Computed values

r²SCAN on r²SCAN+rVV10 geometries gives a vacancy of O at the 180° domain wall on (010) in polar orthorhombic (Pca21) HfO2 (with the tetragonal pattern reversed and the polar layers in register, which is locally Pbca, at +1% biaxial strain across the polar axis, charge +2, defect at (0.25, 0.75, 0.25) of the non-polar parent's cell, 3-fold O site, one defect per 53 Å² of wall, wall moving with oxygen crossing the cation plane) (remark: not checked against measurements) a DW migration barrier, defect-free, same wall area of 0.898 eV.